Calculated properties

Compound	Space group	Functional	Work function [eV]
(010) orthorhombic Pd2V surface	Immm	r2SCAN	4.7
(112) orthorhombic FeWB surface	Pnma	r2SCAN	4.7